DFT results

With r2SCAN, we obtain for a (131)-oriented Sc6O5 surface [C2/m] a work function of 2.32 eV. Calculations on a (231)-oriented Ta4Ru surface [I4/m] with r2SCAN yield a work function of 4.19 eV. With r2SCAN, we obtain for a (001)-oriented Ce3Ta2N6 surface [I4/mmm] a work function of 2.49 eV. With r2SCAN, we obtain for a (001)-oriented Mn3Sn2 surface [Pnma] a work function of 4.25 eV. With r2SCAN, we obtain for a (301)-oriented Pt2Ge3 surface [Pnma] a work function of 4.68 eV. With r2SCAN, we obtain for a (11-20)-oriented CeGa2 surface [P6/mmm] a work function of 3.83 eV. Calculations on a (111)-oriented Hf2CuGe4 surface [Cmcm] with r2SCAN+rVV10 yield a work function of 4.37 eV. With r2SCAN, we obtain for a (211)-oriented Rh2TaGa surface [Fm-3m] a work function of 4.26 eV. Calculations on a (110)-oriented Ir6Al2B surface [Fm-3m] with r2SCAN yield a work function of 4.91 eV. Calculations on the (10-11) surface of LiSn2Te3 [P-3m1] with r2SCAN+rVV10 yield a work function of 4.70 eV. Calculations on a (10-10)-oriented WRu3 surface [P6_3/mmc] with r2SCAN yield a work function of 4.76 eV. Calculations on a (310)-oriented Na8Cd surface [I4/mmm] with r2SCAN+rVV10 yield a work function of 2.70 eV. With r2SCAN, we obtain for a (02-21)-oriented Mg2Pd3In surface [R-3m] a work function of 3.98 eV. Calculations on the (10-1) surface of Zr2RhCu [P21/m] with r2SCAN+rVV10 yield a work function of 3.67 eV. Calculations on a (013)-oriented WCoB surface [Pnma] (ISPIN = 1) with r2SCAN yield a work function of 4.75 eV. Calculations on the (10-11) surface of hcp Pd [P63/mmc] with r2SCAN yield a work function of 5.10 eV. Experiment gives Pd (Fm-3m) a work function of 5.22 eV (polycrystal, photoelectric effect).